DFT results

clean Co(0001), Cl atom (bonded to 3 Co of the surface) of reacted SiHCl3 (split into Cl2Si (on Co), H (on Co) and Cl (on Co)), 1.19 nm⁻² coverage
functional: r2SCAN on r2SCAN+rVV10 geometries
remark: other products may be lower
Bader effective charge of chlorine in the ground state: -0.54 e
net Bader charge of the core-ionized chlorine atom, core-hole charge included: -0.04 e
Bader electron gain ΔN of the adsorbate in response to core ionization (overestimates the transferred charge): 0.58

monoclinic zirconium oxide [P2$_1$/c], $\mathrm{S_{O}}$, O site, CN = 3 (Zr), d$_{avg}$ = 2.09 Å, M = 0 μB (q = +4), 1 μB (q = +3)
functional: HISS
remark: it has rearranged away from the named sites; one charge is never the lowest (negative U); a lower electronic state was found; one vibration describes it poorly; the host also self-traps holes; such barriers missed their lab check, and real ones can be far lower
classical hole capture barrier at charge +3 from the configuration coordinate diagram: 0.02 eV
activation barrier for capture of a hole at charge +3, Marcus model: 0.02 eV

electron ionization of gaseous BCl$_3$(OH$_2$) with neutral loss of BCl$_3$ to leave H$_2$O⁺ and 2 free electrons
functional: CCSD(T)//ωB97X-D3(BJ)
remark: not checked against measurements
minimum energy thermochemically required for the reaction at 0 K: 12.74 eV

gas-phase reaction Al(CH3)3 + Si(OH)(CH3)(OSiH3)2 → Al(OSi(CH3)(OSiH3)2)(CH3)2 + CH4, second reactant: a molecular model of a silanol beside a methyl; surface modeled: a low-k organosilicate
functional: ωB97X-D3(BJ)
remark: the new group bends back onto the metal, which a surface may not allow
reaction entropy change ΔS at 298 K and a pressure of 1 bar: -65.8 J/(mol K)
ZPE contribution to the enthalpy of reaction: 6.4 kJ mol⁻¹

low-density amorphous structure of InGaZnO$_4$ at 5.24 grams per cubic centimetre, O atom (bonded to 3 In and 1 Zn at 2.04 to 2.30 Å), quenched structure 2, no defects
functional: r²SCAN
remark: such values missed their lab check; a learned potential made the glass
C_Q(¹⁷O): 3.75 MHz
electric-field-gradient (EFG) asymmetry η: 0.52

amorphous Al2O3 with 7.2 OH per nm², carrying the product of MoCl5 → MoCl4* + Cl* (with one of the surface's O pulled off it and onto the Mo in the product's settled form, so that the unit has no bond to the surface), reaction MoOCl4* + H2 → MoHCl4(OH)*, 1.11 nm² cell
functional: HSE06-D3(BJ)//r2SCAN+rVV10
remark: not checked against measurements; one patch of a glass that a learned potential made; the precursor's own reaction is doubtful; the slab has a lower form
ΔE‡ (from the adsorbed state): 2.12 eV
apparent activation energy relative to the separated reactants: 2.04 eV
reaction energy to the adsorbed products relative to the separated reactants (annealed surface): 0.89 eV

amorphous oxide with a metal composition of In:Ga:Zn = 2:2:1, In atom (bonded to 6 O; to 5 O without the defect; 3.06 Å from the defect) at interstitial H (charge +1; as a hydroxyl; nearest metals Ga at 2.3 Å, Zn at 2.6 Å, Ga at 2.9 Å, In at 3.1 Å and Ga at 3.2 Å)
functional: LAK on r2SCAN geometries
remark: such values missed their lab check, which had only other elements; a learned potential made the glass; includes a lasting rearrangement of the glass
indium-115 quadrupolar coupling C_Q: 304 MHz

pentamolybdenum trisilicide [I4/mcm], 0.2 atomic percent excess molybdenum
functional: PBEsol + dilute-defect thermodynamics
remark: the same calculation in r2SCAN missed its lab check on diffusion in compounds
Q$_{eff}$ (E$_f$ + E$_m$) for diffusion via Mo interstitials, ⊥ c, 300 °C: 6.34 eV
Q$_{eff}$ (E$_f$ + E$_m$) for diffusion via Si interstitials, ⊥ c, 300 °C: 6.91 eV

clean Ru(0001), reaction HfCl4 → HfCl3* + Cl*, 1.01 nm² of surface per supercell
functional: RPBE//r2SCAN+rVV10
remark: not checked against measurements
energy change of reaction from isolated reactants to adsorbed products: -0.58 eV

H2 adsorbed on a free monolayer of MoS2, with one top S in 16 missing, coverage 0.72 per nm², reacted: split into 2 × H (on Mo), 1 H-H bond opened
functional: r2SCAN+rVV10
remark: not checked against measurements; other products may be lower
adsorption energy of the reacted state relative to the gas-phase molecule (negative if exothermic): -0.27 eV

MgO in the rock-salt structure with Be occupying 6 of the 16 Mg sites in the cell, single quasirandom supercell with P1 symmetry at zero stress
functional: r2SCAN+rVV10
remark: not checked against measurements; the rock-salt cell is probably only metastable; the rock-salt cell is far from its ideal form
Be-site ECoN: 3.3
maximum displacement of beryllium atoms from their ideal sites: 1.16 Å
maximum displacement of oxygen atoms from their ideal sites: 0.59 Å

quartz (silicon dioxide) [P3$_2$21], ($\mathrm{C_{Si}}$–$\mathrm{Al_{Si}}$) defect complex, charge +1, spin 1, about C1 symmetry, nucleus: O with 1 Si at 1.61 Å and 1 Al at 1.69 Å, 3.37 Å from the atom with the most spin
functional: HSE06
¹⁷O hyperfine coupling (A$_{xx}$ + A$_{yy}$ + A$_{zz}$)/3: -7.13 MHz
¹⁷O dipolar hyperfine coupling T (A∥ = a$_{iso}$ + 2T): -7.97 MHz
e²qQ/h for ¹⁷O: -3.51 MHz
EFG asymmetry (V$_{xx}$ − V$_{yy}$)/V$_{zz}$: 0.55
site spin magnetisation (Voronoi-cell integration): 0.098 electrons
net s-electron spin within the atom's projector augmented-wave sphere: 0.003 electrons

interstitial O$_2$ molecule in a-InGaO with In:Ga = 2:1, void-adjacent site where it sits as triplet O$_2$ in charge state 0, neither O bonded to a metal, E$_F$ at the CBM, relative to O$_2$ gas
functional: HISS
remark: a learned potential made the glass; not checked against measurements, and a related check on crystals missed; without dispersion; one site in one model
ΔE$_f$ (charge 0): 1.15 eV
ΔE$_f$ (charge -1): 0.59 eV

clean Pt(111), reaction MoO2Cl2 → MoOCl2* + O* (dissociative adsorption), slab model with a 1.07 nm² lateral cell
functional: rev-vdW-DF2//r2SCAN+rVV10
remark: r2SCAN+rVV10 missed its lab check on barriers; its electronic state is in doubt; other bonds change too
activation barrier relative to the start of the reaction pathway: 1.17 eV
TS energy vs. separated reactants: -0.02 eV
reverse reaction barrier: 0.37 eV
overall barrier height, largest energy difference between any state and a later, higher one: 1.17 eV

bare Cu(111), reaction [C4H10N]* + HfCp(NMe2)3 → NMe2* + [C4H10N]Hf(C5H5)(NMe2)2 (HfCp(NMe2)3 = (cyclopentadienyl)tris(dimethylamido)hafnium) at a full inhibitor layer of butylamine (bound by BuNH2 → C4H10N* + ½ H2; 6.1 per nm²), less one molecule per cell,, 1.48 nm² cell
functional: optB88-vdW//r2SCAN+rVV10
remark: not checked against measurements; a higher saddle may lie on the way; an inhibitor lifts off the surface, over an unknown barrier; from a constrained structure, not a true saddle; includes a rearrangement of the surface; the top may be a constrained point on the way into the layer
apparent activation energy relative to the separated reactants: 1.84 eV
ΔE‡ (from the adsorbed state): 2.62 eV

cyclo[CCHCHCHCH](ads) → CHCHCHCHC(ads) on Ir(111)
functional: harmonic transition-state theory on optB88-vdW//rev-vdW-DF2
remark: the same calculation in rev-vdW-DF2 missed its lab check on barriers
log10 k$_f$(200 °C) in s⁻¹: 3.6
log10 k$_f$(300 °C) in s⁻¹: 5.3
log10 k$_f$(400 °C) in s⁻¹: 6.5
lg(k$_{rev}$/s⁻¹) at 300 °C: -1.1

rutile GeO2 [P42/mnm], As on Ge's site, in its lowest form at each charge
functional: HSE06
remark: not checked against measurements
lowest principal value of the defect elastic dipole, q = -1, Fermi energy at the valence-band maximum (expansion positive): 10.9 eV
intermediate principal double-force moment of the defect (elastic dipole, positive = expansive), charge -1, Fermi level at the top of the valence band: 20.5 eV
P$_1$ in the -1 charge state for E$_F$ = E$_v$ (elastic dipole principal values ordered P$_1$ ≥ P$_2$ ≥ P$_3$, positive for dilatation of the crystal): 22.8 eV

AlN(10-10) surface with each top-layer Al capped by one NH$_2$ and each top-layer N by one H, band of the antisymmetric N-H stretch of weakly hydrogen-bonded NH2 bonded to Al and Mo (one mode per cell) at the reacting site after the step N-H* + MoO2Cl2 → N-MoO2Cl* + HCl, computational cell 0.9 nm² in area
functional: r2SCAN+rVV10
remark: not checked against measurements; the product may have lower forms
surface-normal component of the infrared intensity per cell: 1.1 km/mol

gaseous acetylacetone (enol) (Hacac), C atom (bonded to O and 2 C; C-O 1.25 Å, C-C 1.43 to 1.50 Å), molecule in isolation
functional: HSE06 ΔSCF on r2SCAN+rVV10 geometries
carbon 1s ionisation energy referred to the vacuum level and calibrated against one measured line: 293.08 eV
C 1s BE shift from C with 4 bonded H neighbors in CH$_4$ vapor: 2.24 eV

Si(100)-(2×1) with two H per dimer, one on each dimer atom, reaction Si-H* + SiH3Cl → Si-SiH3* + HCl, 10 Pa gas pressure, 1.18 nm² cell
functional: transition-state theory on rev-vdW-DF2//r2SCAN+rVV10
remark: this method missed its lab check on sticking probabilities; with estimated vibrations
log10(k/s⁻¹) from the adsorbed state at 250 °C: -3.2

wurtzite InN [P63mc], Sb on In's site, charge +2, no free-carrier scattering, 1e20 defects/cm³, averaged over directions
functional: PBEsol (partly with r2SCAN force constants) + T-matrix and Boltzmann transport
remark: the same calculation in r2SCAN missed its lab check on dopants that give free carriers; the defect's scattering is probably a little low; the host's gap nearly or wholly closes in this functional
loss of lattice thermal conductivity (LTC) at 300 K: 31 %
300 K thermal resistivity rise due to defects: 4.1 m K/kW

amorphous oxide with a metal composition of In:Ga:Zn = 4:2:3, O atom (bonded to 1 Ga and 1 Zn; to 1 In, 1 Ga and 1 Zn without the defect; 2.16 Å from the defect) at an O vacancy (charge +2; the missing O was bonded to 1 In, 2 Ga and 1 Zn; nearest metals In at 2.2 Å, Ga at 2.2 Å, Ga at 2.4 Å, Zn at 3.1 Å and Ga at 3.2 Å)
functional: HSE06 on r2SCAN geometries
remark: such values missed their lab check; a learned potential made the glass; the structure isn't a minimum in HSE06; the sign means little, as η is near 1
C_Q(¹⁷O): 4.69 MHz

monoclinic P21/c ZrO$_2$ doped with 25% Sn on the cation sites, zero stress, one Zr$_{24}$Sn$_8$O$_{64}$ special quasirandom structure (SQS)
functional: GGA-PBEsol
remark: not checked against measurements
mean electronic dielectric constant: 5.19

R3m-phase InGaZnO$_4$ doped on the Ga site at Tl/(Tl + Ga) = 11.1 at.% (1.4×10²¹ Tl atoms/cm³), non-SOC calculation, crystal with distinct Ga and Zn layers, ordered array of charge-neutral dopants, undoped lattice constants from r2SCAN
functional: TASK on r2SCAN geometries
remark: not checked against measurements
shift of the lowest split CBM level upon doping: -0.289 eV
spectral weight of the lowest sublevel of the split CBM: 91 %
shift of the second-lowest split CBM level upon doping: 1.687 eV
spectral weight of the second-lowest CBM-derived level: 7 %

adsorbed CH$_2$C(C)CH$_2$ on Si-terminated tetragonal MoSi$_2$(112)
functional: rev-vdW-DF2
d$_{min}$(C–Si), adsorbate C to surface Si: 1.86 Å
d$_{min}$(C–Mo), adsorbate C to surface Mo: 2.29 Å
maximum C-C bond length within the adsorbate: 1.52 Å
r$_{max}$(C–H), adsorbate-internal bonds: 1.11 Å

Bi-substituted 3C-SiC (F-43m, 1.56% of the C sublattice, dopant concentration 7.6×10²⁰ cm⁻³), neutral dopants arranged periodically, fixed undoped r2SCAN cell, without spin-orbit interaction
functional: r²SCAN
remark: the same calculation in HSE06 missed its lab check
m*$_{opt}$ (undoped host, rigid bands, same electron concentration): 0.343 m₀
unscreened ħω_p (undoped host, rigid bands, same electron concentration): 1.74 eV

the gas-phase dissociative electron attachment e⁻ + ZrCl3(NEtMe) → ZrCl3 + NEtMe⁻
functional: B2GP-PLYP-D3(BJ)//ωB97X-D3(BJ)
remark: not checked against measurements
minimum energy thermochemically required for the reaction at 0 K: 3.46 eV

titanium monoaluminide [P4/mmm], $\mathrm{C_{i}}$, lowest-energy site, C coordinated by 2 Al and 4 Ti, C from CH$_4$ with H$_2$ as by-product
functional: PBEsol on rescaled r2SCAN geometries
remark: not checked against measurements; run without spin, though r2SCAN would give the crystal moments
solution energy E$_{sol}$ excluding zero-point energy: 0.54 eV
impurity solution energy after r2SCAN zero-point correction: 0.00 eV

Nb$_4$CoSi [P4/mcc], r²SCAN geometry
functional: HSE06
average Fermi velocity: 2.98 ×10⁵ m/s

OH-terminated amorphous HfO$_2$ (6.7 OH nm⁻²), reaction Hf(NMe2)4 → HfC8H24N4(H)* (in which the surface's O-H bond parts, with what it took from the surface in brackets; Hf(NMe2)4 = tetrakis(dimethylamido)hafnium) at a full inhibitor layer of benzenethiol (bound by PhSH + OH* → C6H5S* + H2O; 4.2 per nm²), less one molecule per cell,, 1.19 nm² of surface per supercell
functional: r2SCAN+rVV10
remark: not checked against measurements; an unconfirmed saddle; one patch of a glass that a learned potential made
apparent activation energy relative to the separated reactants: -0.84 eV
ΔE‡ (from the adsorbed state): 0.05 eV
E$_{TS}$(inhibited) − E$_{TS}$(uninhibited), each at its best site: 1.62 eV

the gas-phase dissociation GaMe2(acac)⁺ → GaMe2⁺ + acac, acac: acetylacetonato
functional: ωB97M-V//ωB97X-D3(BJ)
remark: not checked against measurements
dissociation energy D_0: 2.36 eV

threefold-coordinated As with a dangling bond, bonded to one As, one Ga and one In, near the interface of Al$_2$O$_3$ on the As-terminated In$_{0.5}$Ga$_{0.5}$As(001) surface, 1.3 Å into the In0.5Ga0.5As from interface 1, the upper As-terminated (001) face of In0.5Ga0.5As against Al2O3, total charge 0, reaction: As-H + H′2 → As-H′ + HH′
functional: HSE06
remark: one path at one site in one model; not checked against measurements
initial-state energy E$_{IS}$ referenced to the isolated neutral passivated dangling bond and H$_2$(g): 0.17 eV
TS energy vs. isolated neutral passivated site + H$_2$(g): 2.45 eV
final-state energy relative to the isolated neutral passivated site and gas-phase H$_2$: 0.70 eV